DFT results

r2SCAN predicts that an O atom (bonded to 1 In, 1 Ga and 2 Zn; 3.09 Å from the defect) at an O vacancy holding two H (charge +2; as one H on metal and a hydroxyl; the missing O was bonded to 3 In; nearest metals In at 2.0 Å, In at 2.1 Å, In at 2.3 Å, Zn at 3.1 Å and In at 3.2 Å) in amorphous form of InGaZnO4 (remark: not checked against measurements; a learned potential made the glass; without the cell's charged background, about 0.2 eV higher per unit of positive charge; with the core hole its sign may differ) has an O 1s binding energy shift in the initial-state approximation, relative to the O mean in the pristine film of 0.79 eV and an initial-state contribution to the O 1s binding energy shift, referenced to the same atom with no defect present of -0.11 eV.